First-principles data

According to GGA-PBEsol, cadmium germanium nitride (P3m1) ((10-10) biaxial strain, ε_∥ = +3%, ε_⊥ = 0) has a mean distance to the nearest neighbour of 1.945 Å, a shortest distance from Cd to its first shell of neighbours of 2.194 Å and a longest distance from Cd to its first shell of neighbours of 2.366 Å.
At the GGA-PBE level, ordered Ga₀.₅Al₀.₅P (P-4m2) (uniaxial [100] strain of +1.5%, laterally clamped) shows a mean distance to the nearest neighbour of 2.391 Å, a shortest distance from Ga to its first shell of neighbours of 2.396 Å and a longest distance from Ga to its first shell of neighbours of 2.407 Å.
According to PBE+D3(BJ), MoReS3Se (P3m1) (+3% biaxial strain in the (0001) plane, other dimensions held) has a mean distance to the nearest neighbour of 2.430 Å, a shortest distance from Re to its first shell of neighbours of 2.373 Å and a longest distance from Re to its first shell of neighbours of 2.572 Å.
According to GGA-PBEsol, Co₃Ni (P2/m) (uniaxial [001] strain of +1.5%, laterally clamped) has a mean distance to the nearest neighbour of 2.445 Å, a shortest distance from Ni to its first shell of neighbours of 2.449 Å and a longest distance from Ni to its first shell of neighbours of 2.481 Å.
At the GGA-PBEsol level, a nanosheet of vanadium ditelluride (ε_biax = +3% in plane) shows a mean distance to the nearest neighbour of 2.686 Å, a height between the outermost atoms of 3.394 Å, a shortest distance from Te to its first shell of neighbours of 2.686 Å and a longest distance from Te to its first shell of neighbours of 2.686 Å.
At the r2SCAN meta-GGA level, Ge₂IrMo (P2₁) ((001) biaxial strain, ε_∥ = -2.4%, ε_⊥ = 0) shows a mean distance to the nearest neighbour of 2.455 Å, a shortest distance from Mo to its first shell of neighbours of 2.473 Å and a longest distance from Mo to its first shell of neighbours of 3.085 Å.
At the GGA-PBE level, BiGa₂LaO₆ (P-3m1) (same cell size and shape as LaBiAl₂O₆) shows a mean distance to the nearest neighbour of 2.009 Å and a mean distance from the Ga site to its 2 nearest neighbours of 1.857 Å.
At the r2SCAN meta-GGA level, BiCa₂NbO₆ (Amm2) (same cell size and shape as Pb₂BiNbO₆) shows a mean distance to the nearest neighbour of 2.040 Å and a mean distance from the Ca site to its 3 nearest neighbours of 2.302 Å.
According to GGA-PBEsol, Al₂Bi₃In₂P (Pmm2) (+1.5% shear, axes [001] and [100]) has a mean distance to the nearest neighbour of 2.617 Å, a shortest distance from Bi to its first shell of neighbours of 2.727 Å and a longest distance from Bi to its first shell of neighbours of 2.879 Å.
According to r2SCAN meta-GGA, AlN₇Sc₃Y₃ (Cm) (same cell size and shape as Sc₃In₃AlN₇) has a mean distance to the nearest neighbour of 2.179 Å and a mean distance from the Y site to its 6 nearest neighbours of 2.324 Å.
At the GGA-PBE level, Ba₂Cu₅S₆Y (C2/m) ((100) biaxial strain, ε_∥ = +1.5%, ε_⊥ = 0) shows a mean distance to the nearest neighbour of 2.464 Å, a shortest distance from Y to its first shell of neighbours of 2.765 Å and a longest distance from Y to its first shell of neighbours of 2.791 Å.
At the GGA-PBEsol level, σ-Ni2P2O7 (P21/c) (+2% biaxial strain in the (001) plane, other dimensions held) (remark: not the ground state) shows a mean distance to the nearest neighbour of 1.630 Å, a shortest distance from O to its first shell of neighbours of 1.540 Å and a longest distance from O to its first shell of neighbours of 1.573 Å.
At the GGA-PBE level, α-silicon nitride ((0001) biaxial strain, ε_∥ = -3%, ε_⊥ = 0) shows a mean distance to the nearest neighbour of 1.710 Å, a shortest distance from N to its first shell of neighbours of 1.702 Å and a longest distance from N to its first shell of neighbours of 1.733 Å.
At the GGA-PBEsol level, CN₃Nb₂Sc₂ (R-3m) ((0001) biaxial strain, ε_∥ = -3%, ε_⊥ = 0) shows a mean distance to the nearest neighbour of 2.164 Å, a shortest distance from Nb to its first shell of neighbours of 2.139 Å and a longest distance from Nb to its first shell of neighbours of 2.160 Å.
According to GGA-PBEsol, PbSi2C2Sn (P3m1) (on the lattice of GeSi2C2Sn) has a mean distance to the nearest neighbour of 2.073 Å and a mean distance from the Pb site to its 4 nearest neighbours of 2.477 Å.
At the GGA-PBEsol level, zinc germanium nitride (R3m) (same cell size and shape as ZnSiN₂) shows a mean distance to the nearest neighbour of 1.825 Å and a mean distance from the Ge site to its first shell of neighbours of 1.745 Å.
According to GGA-PBEsol, AlInN₆Sc₃Y (Pmm2) (uniaxial [100] strain of +1.6%, laterally clamped) has a mean distance to the nearest neighbour of 2.240 Å, a shortest distance from N to its first shell of neighbours of 2.161 Å and a longest distance from N to its first shell of neighbours of 2.333 Å.
According to GGA-PBE, B2NSb (P3m1) (+2% biaxial strain in the (0001) plane, other dimensions held) has a mean distance to the nearest neighbour of 1.810 Å, a shortest distance from N to its first shell of neighbours of 1.547 Å and a longest distance from N to its first shell of neighbours of 1.547 Å.
According to GGA-PBEsol, AgAsCl₆Cs₂ (P4/mmm) (same cell size and shape as Cs₂AgSbCl₆) has a mean distance to the nearest neighbour of 2.770 Å and a mean distance from the As site to its 6 nearest neighbours of 2.570 Å.
At the GGA-PBEsol level, ordered W₀.₅Mo₀.₅O₃ (Pmm2) (+1.12% shear, axes [010] and [100]) shows a mean distance to the nearest neighbour of 1.820 Å, a shortest distance from O to its first shell of neighbours of 1.721 Å and a longest distance from O to its first shell of neighbours of 1.900 Å.
According to GGA-PBEsol, Al2B3N5 (R3m) (+3% uniaxial strain along [0001], other dimensions held) has a mean distance to the nearest neighbour of 1.647 Å, a shortest distance from B to its first shell of neighbours of 1.550 Å and a longest distance from B to its first shell of neighbours of 1.699 Å.
According to GGA-PBE, HgIn (R-3m) (same cell size and shape as TlIn) has a mean distance to the nearest neighbour of 3.454 Å and a mean distance from the Hg site to its 12 nearest neighbours of 3.456 Å.
At the GGA-PBEsol level, ordered Si₀.₅Sn₀.₅ (R-3m) ((11-20) biaxial strain, ε_∥ = +2%, ε_⊥ = 0) shows a mean distance to the nearest neighbour of 2.499 Å, a shortest distance from Si to its first shell of neighbours of 2.374 Å and a longest distance from Si to its first shell of neighbours of 2.640 Å.
According to GGA-PBEsol, ordered Sn₁.₅Ge₁.₅N₄ (Pm) ((001) biaxial strain, ε_∥ = -2.25%, ε_⊥ = 0) has a mean distance to the nearest neighbour of 1.897 Å, a shortest distance from Sn to its first shell of neighbours of 1.977 Å and a longest distance from Sn to its first shell of neighbours of 2.105 Å.
According to r2SCAN meta-GGA, a sheet of PdTe2 (-1% biaxial strain in its plane) has a mean distance to the nearest neighbour of 2.599 Å, a height between the outermost atoms of 1.764 Å, a shortest distance from Te to its first shell of neighbours of 2.599 Å and a longest distance from Te to its first shell of neighbours of 2.774 Å.
At the r2SCAN meta-GGA level, In3Ga2As5 (R3m) (+1.6% biaxial strain in the (11-20) plane, other dimensions held) shows a mean distance to the nearest neighbour of 2.554 Å, a shortest distance from In to its first shell of neighbours of 2.624 Å and a longest distance from In to its first shell of neighbours of 2.681 Å.
According to GGA-PBEsol, BiFe₂O₆Ti (R3) (uniaxial [0001] strain of -2.4%, laterally clamped) has a mean distance to the nearest neighbour of 1.979 Å, a shortest distance from Fe to its first shell of neighbours of 1.946 Å and a longest distance from Fe to its first shell of neighbours of 2.124 Å.
At the GGA-PBEsol level, a sheet of BiSbTe3 (+1.6% biaxial strain in its plane) shows a mean distance to the nearest neighbour of 3.048 Å, a height between the outermost atoms of 7.300 Å, a shortest distance from Bi to its first shell of neighbours of 3.046 Å and a longest distance from Bi to its first shell of neighbours of 3.229 Å.
According to PBE+D3(BJ), Bi₆Se₅Te (P3m1) ((0001) biaxial strain, ε_∥ = +2%, ε_⊥ = 0) has a mean distance to the nearest neighbour of 2.990 Å, a shortest distance from Te to its first shell of neighbours of 3.074 Å and a longest distance from Te to its first shell of neighbours of 3.074 Å.
According to PBE+D3(BJ), ordered SnS₁.₂₅Se₀.₇₅ (P3m1) ((0001) biaxial strain, ε_∥ = -1.5%, ε_⊥ = 0) has a mean distance to the nearest neighbour of 2.618 Å, a shortest distance from S to its first shell of neighbours of 2.581 Å and a longest distance from S to its first shell of neighbours of 2.588 Å.
According to r2SCAN meta-GGA, Ag₃Bi (Pmm2) (same cell size and shape as Ag₃Sb) has a mean distance to the nearest neighbour of 2.908 Å and a mean distance from the Bi site to its 12 nearest neighbours of 3.060 Å.
According to PBE+D3(BJ), NbSe₄Te₄W₃ (Pm) (+1.5% shear, axes [010] and [100]) has a mean distance to the nearest neighbour of 2.611 Å, a shortest distance from Te to its first shell of neighbours of 2.720 Å and a longest distance from Te to its first shell of neighbours of 2.762 Å.